DFT results

CuAu-I-type PdMn, manganese-site magnesium, site fraction 1/16 by DFT (r2SCAN) => energy of substitution -0.3 eV
NbLa2MgO6 (R-3), oxygen-site nitrogen, site fraction 1/18 by DFT (PBEsol) => energy of substitution 2.1 eV
lanthanum copper oxide (La2CuO4) (Cmce), oxygen-site nitrogen (6-fold site), site fraction 1/16 by DFT (r2SCAN) => energy of substitution 4.1 eV
ScY3O6 (R-3), scandium-site indium (site 1 of 2), site fraction 1/4 by hybrid DFT (HSE06) => energy of substitution 5.5 eV
Sc3GeN2 (P6_3/mmc), nitrogen-site oxygen, site fraction 1/12 by DFT (r2SCAN) (remark: doubtful) => energy of substitution -2.2 eV
InZn3Pt4Sr2 (P-4m2), indium-site tin, site fraction 1/4 by PET-OMAD-S (machine-learned potential) => energy of substitution -0.2 eV
CoCrHf (Amm2), cobalt-site manganese (next to 2 Co, 4 Cr and 6 Hf), site fraction 1/12 by vdW-DF-C09 (remark: doubtful: it includes the strain energy of another functional's geometry) => energy of substitution 0.2 eV
platinous sulfide (PtS) (P4_2/m), sulfur-site iodine, site fraction 1/16 by r2SCAN+rVV10+SOC => energy of substitution 2.5 eV
HfSnS2Se2 (C2/m), P substituting for S (next to 3 Sn), 1 in 8 by mBEEF (remark: doubtful: it includes the strain energy of another functional's geometry) => energy of substitution 2.2 eV
Ti2Rh (I4/mmm), Au substituting for Ti, 1 in 18 by hybrid DFT (HSE06) => energy of substitution 1.1 eV
NiTi2 (Fd-3m), titanium-site indium (6-fold site), site fraction 1/16 by hybrid DFT (HSE06) => energy of substitution 0.7 eV
beryllium selenide (BeSe) (P-3m1), selenium-site arsenic, site fraction 1/18 by r2SCAN+rVV10 (remark: doubtful: it includes the strain energy of another functional's geometry) => energy of substitution 2.7 eV